{"formula": "ZrVGe(101) slab", "sg": "I4/mmm, no. 139", "case": "top layer a half-occupied layer of V, then Zr", "xc": "r²SCAN", "isotropic part of the surface stress tensor (positive for tension) [N/m]": 1.1}
{"formula": "2H-molybdenum(IV) sulfide", "sg": "P6₃/mmc, no. 194", "case": "C-Se pair (C_S–Se_S)", "xc": "HSE", "remark": "C_S–Se_S(-2) has its parts in two layers", "binding energy (positive = bound) for Fermi level at the conduction band minimum [eV]": 0.02}